First-principles data

ZnRh3 (Pmmm, orthorhombic); r2SCAN; density of states within about 0.2 eV of the Fermi energy 1.052 states/eV per atom; average Fermi velocity 2.976 10⁵ m/s; Drude ħω_p (rms average over x, y and z) 5.152 eV; ρ0λ averaged over transport directions 7.641 10⁻¹⁶ Ω m²
AlMoTiN (P-6m2, hexagonal); LDA; density of states within about 0.2 eV of the Fermi energy 0.480 states/eV per atom